Simulation summary

| Formula | Space group | System | Functional | Remark | Result |
|---|---|---|---|---|---|
| am-SiO₂ with a surface OH concentration of 4.1 per nm² | - | Si atom (in H8NSi3; bonded to 3 H and N; one of 2 alike) of the adsorbed product of the step O-H* + SiH3(NSi2H6) → O-SiH2(NSi2H6)* + H2, adsorbed at an areal density of 0.69/nm² | PBEsol ΔSCF on r²SCAN+rVV10 geometries | its lab check passed, but had no case like this; one small patch, and a learned potential made the glass; the surface is metastable, as it has a lower form; the product may have lower forms | core-level Si 2p3/2 binding energy (from the vacuum level of the adsorbate-free surface, calibrated to one measured line) 106.55 eV; core-level Si 2p3/2 binding-energy shift (relative to the substrate's own line) -2.04 eV |
| elementary step cyclo[CCHCH(O)CHCHCH]* + O* -> cyclo[CCCH(O)CHCHCH]* + OH* on the Ru(101̄5) surface | - | - | r²SCAN+rVV10//rev-vdW-DF2 | the same calculation in rev-vdW-DF2 missed its lab check | activation barrier from the separately adsorbed reactants 1.32 eV |
| m-HfO₂(1̄11)-supported Sb_5 cluster (bare support) | - | non-reacted adsorption configuration | rev-vdW-DF2 | the same calculation in r2SCAN+rVV10 missed its lab check | energy of the heaped or upright form less the flat-lying form -0.13 eV |
| amorphous AlN | - | reaction Al-N + HBr → Al-Br + H-N of one molecule with one Al-N bond, at one 1.9 Å bond picked as typical, with the attacked Al bonded to 4 N, and the leaving N to 4 Al at angles of 112°, 116° and 121° to the bond | r²SCAN+rVV10 | a learned potential made the glass; other bonds change too; the molecule falls apart with no barrier; the attacked bond doesn't fully break | zero-point correction to the reaction energy (from the free gas and the empty glass) 0.18 eV |
| a-Si₃N₄ with 4.3 NH₂/nm² and 4.3 NH/nm² | - | bis(2,4-dimethylpentadienyl)ruthenium adsorbed on a full inhibitor layer of acetylacetone (enol) (bound by Hacac + NH2* → C5H7O2* + NH3; 3.4 per nm²), less one molecule per cell,, surface cell area 1.16 nm² | transition-state theory on r²SCAN+rVV10 | not checked against measurements; one patch of a glass that a learned potential made; the slab has a lower form; with estimated vibrations | Arrhenius activation energy of molecular desorption (250 °C) 0.74 eV; log10 of the prefactor of molecular desorption in s⁻¹ (250 °C) 18.9; log10 of the rate constant of molecular desorption in s⁻¹ (150 °C) 10.1; log10 of the rate constant of molecular desorption in s⁻¹ (250 °C) 11.8; log10 of the rate constant of molecular desorption in s⁻¹ (350 °C) 12.9 |
| chlorine incorporated in place of oxygen in a low-density amorphous InGaZnO₄ network (mass density 4.75 g/cm³) | - | fourfold-coordinated O site, originally 1.88 Å from Ga, 2.10 and 2.22 Å from two In, 2.48 Å from Zn, Fermi level at the bottom of the conduction band, ½Cl₂ and ½O₂ as references | r2SCAN meta-GGA | a learned potential made the glass; not checked against measurements; one site in one model; may include the glass's own relaxation; in a larger cell the conduction band may take its electrons; includes a lasting rearrangement of the glass | formation energy (charge -1) 2.11 eV |
| Mo(110), with half a layer of O in threefold hollows (2×1) | - | Br atom (bonded to Hf, and to 2 Mo of the surface; one of 2 alike) of intact adsorbed HfBr4, coverage 0.89 per nm² | PBEsol ΔSCF on r²SCAN+rVV10 geometries | not checked against measurements; partly dissociated, with a bond stretched by over 18% | core-level Br 3d5/2 binding-energy shift (relative to Br bonded to Hf in gaseous HfBr4, after adding the adsorbate-free surface's work function) -2.00 eV |
| free pair of neutral arsenic and zirconium atoms | - | unrestricted formalism, lowest electronic state obtained | scalar-relativistic ωB97M-V | unlike r2SCAN's | net number of unpaired spins (1.5 Å apart) 1; net number of unpaired spins (1.6 Å apart) 1 |
| the gas-phase reaction PtCl2(cod) → PtCl(cod) + Cl | - | cod: 1,5-cyclooctadiene | a collision-limit estimate on CCSD(T)//PBE0-D3(BJ) | not checked against measurements | log10 of an upper bound on the high-pressure rate constant in s⁻¹ (200 °C) -20.9; log10 of an upper bound on the high-pressure rate constant in s⁻¹ (300 °C) -14.1; log10 of an upper bound on the high-pressure rate constant in s⁻¹ (400 °C) -9.4 |
| SiI3OCH3 adsorbed on Si-terminated TaSi2(10-12) | - | - | optB88-vdW//rev-vdW-DF2 | the same calculation in rev-vdW-DF2 missed its lab check | adsorption energy (negative if bound) -0.78 eV; formation energy (against CH4(g), H2O(g), SiH4(g), HI(g) and H2(g)) -2.67 eV |
| diamond-structure Si asymmetric tilt GB (Σ = 3, GB planes (331) and (5 5 11), tilt axis [11̄0]) | - | - | DFT (PBEsol) | not checked against measurements; may not be converged | work of separation 2.81 J/m² |
| B-doped wurtzite AlN with B on 4.17% of cation sites | - | (0001) epitaxial film, 0% biaxial strain, alloy modeled by one Al₄₆B₂N₄₈ SQS | r²SCAN+rVV10 | - | effective coordination number of Al 4.0; mean bond length of Al 1.886 Å; effective coordination number of B 4.0; mean bond length of B 1.666 Å; effective coordination number of N 3.9; mean bond length of N 1.870 Å |
| VSi2 | P6222 | jump of one host V atom into a neighboring V vacancy, 3.09 Å jump with fractional vector 0.5, 0, -0.33 | PBEsol + a wind-force scattering model | the same calculation in r2SCAN missed its lab check; rough, as the atom's moment jumps along the path; not relaxed in its magnetic state; its sign is often wrong in transition metals | electron-wind coefficient K, the wind's effective charge times the resistivity (negative if pushed along the electron flow) (current along the jump) -121 μΩ cm |
| gas-phase dissociative electron attachment e⁻ + Hf(NMe2)(OH)3 → Hf(NMe2)(OH)2 + OH⁻ | - | - | PBE0-D3(BJ)//ωB97X-D3(BJ) | not checked against measurements | thermochemical threshold energy at 0 K 3.87 eV |
| self-diffusion along the symmetrical Σ9 (221)[11̄0] tilt boundary in face-centered cubic rhodium | - | - | DFT (PBEsol) | the same calculation in r2SCAN missed its lab check | migration barrier of the Rh vacancy (along [1-10]) 0.74 eV; migration barrier of the Rh vacancy (along [11-4]) 0.74 eV; migration barrier of the Rh self-interstitial (along [1-10]) 0.98 eV; migration barrier of the Rh self-interstitial (along [11-4]) 1.22 eV |
| P at the Rh(111)/TaN(0001) coincidence interface with N-terminated WC-type TaN | - | Γ = 1/1.00 atoms/nm², 16:13 interface supercell, twisted by 13.9°, TaN lattice strained 1.5% and 1.5% | DFT (PBEsol) | the same calculation in r2SCAN missed its lab check; an idealized interface, with no sites tried inside the TaN; the fracture surfaces are metastable | Rice-Wang change in the work of separation per solute atom (negative if embrittling) (solute on the Rh fracture surface) -1.11 eV |
| the aqueous reaction H11N7Si4 (SMILES N[Si]12N[SiH]3N[SiH](N[SiH](N3)N1)N2) + H3PO4 → H14N7O4PSi4 (SMILES N[SiH]1N[SiH]2N[SiH](N1)N[Si](N)(OP(=O)(O)O)N2) | - | undissociated molecules at 1 mol/L in pure water, no explicit solvent | ωB97M-V/C-PCM//B3LYP-D4 | checked against only a few measurements | Gibbs energy of reaction at 25 °C -119.0 kJ/mol |
| amorphous Ta₂O₅ film surface with an areal OH density of 4.7/nm² | - | reaction O-H* + Ru(C6H6)(chd) → O-Ru(C6H6)(chd·H)* (Ru(C6H6)(chd) = (benzene)(1,3-cyclohexadiene)ruthenium), surface cell area 1.27 nm² | r²SCAN+rVV10 | one patch of a glass that a learned potential made; the path runs on past a lower product; the slab has a lower form | length of the new H-C bond in the product 1.09 Å; length of the new Ru-O bond in the product 2.31 Å |
| step in which adsorbed CH₃NCH₂ and adsorbed O react to give adsorbed CH₃NCH and adsorbed OH on Cu(111) | - | - | rev-vdW-DF2 | not checked against measurements | reaction energy (each species adsorbed separately) -0.19 eV |
| a-InGaZnO (In:Ga:Zn = 2:1:2) | - | O atom (bonded to 1 In, 1 Ga and 3 Zn; 3.37 Å from the defect) at an O vacancy (charge 0; the missing O was bonded to 1 In and 2 Ga; nearest metals Ga at 1.2 Å, In at 1.9 Å, Ga at 2.1 Å, Ga at 3.3 Å and Zn at 3.4 Å) | LAK on r²SCAN geometries | such values missed their lab check; a learned potential made the glass; it may ionize in a larger cell | quadrupole coupling C_Q of ¹⁷O -1.06 MHz |
| gas-phase ion-pair formation e⁻ + Mo(tBu)F5 → Mo(tBu)F4⁺ (as loosely held pieces) + F⁻ + e⁻ | - | - | ωB97M-V//ωB97X-D3(BJ) | not checked against measurements | thermochemical threshold energy at 0 K 7.75 eV |